Computed values

V4WCr [P4/mmm] by LAK -> near-Fermi-level density of states (DOS, window half-width ≈ 0.2 eV) 1.192 states/eV per atom
rhombohedral RbIrSe2 [No. 160] by r²SCAN -> electron band mass 0.36 mₑ